| Compound | Symmetry | Method | Calculated energy band gap [eV] |
|---|---|---|---|
| SrZnGe2 | Cmcm, #63 | r2SCAN | 0.00 |
| Cu2InAlSe2S2 | P1, #1 | DD-RSH-CAM with spin-orbit coupling | 2.29 |